First-principles data

Compound & Space group & Functional & Unit-cell edge length a [Å] & Lattice parameter c [Å] & Mass per unit volume [g/cc] & Mean nearest-neighbor separation [Å] & Shortest center-to-vertex distance in the O coordination polyhedron [Å] & Longest center-to-vertex distance in the O coordination polyhedron [Å] & lab value \\
\hline
β-tridymite SiO2 & P63/mmc & HSE06 & 5.231 & 8.537 & 1.973 & 1.601 & 1.601 & 1.601 & a = 5.01, c = 8.18 Å (α-tridymite, hexagonal cell), density = 2.2 g/cm³ (high tridymite, given as specific gravity) \\